DFT results

compound, system, functional, remark, estimated outward kinetic energy Ek retained by the fluorine atom after ejection by a recoil of 9.946 eV [eV], estimated outward kinetic energy Ek retained by the fluorine atom after ejection by a recoil of 10.73 eV [eV], estimated outward kinetic energy Ek retained by the fluorine atom after ejection by a recoil of 11.32 eV [eV], estimated outward kinetic energy Ek retained by the fluorine atom after ejection by a recoil of 11.94 eV [eV]
"initially bare TiN(100), then modified (N replaced by 3 F: 1.4 per nm²)", "recoil ejection of F from the surface, kick along the outward normal to the F atom, which has 5 F-Ti bonds to the surface and lies 2.01 Å below the highest atom, 0.71 nm² cell at 0 K", r2SCAN molecular dynamics, not checked against measurements, 0.12, 1.40, 2.25, 3.02